- an O vacancy near the interface of amorphous Al2O3 on amorphous SiO2, 5.2 Å into the amorphous Al2O3 from interface 1: HSE (remark: one site in one model; shallow levels aren't counted; a nearby site is lower; a lower state of another sort isn't counted; includes a wider rearrangement of the stack; a lower structure may be missing) stable charge state at the VBM of amorphous Al2O3 2 e, equilibrium defect charge in the n-type limit, EF = EC of amorphous Al2O3 -2 e